When Ga4 Ta1 Zr1 (P6/mmm, hexagonal) (in the unit cell of ZrScGa₄) is calculated with r2SCAN-L, the density of states within about 0.2 eV of the Fermi energy is 0.760 states/eV per atom.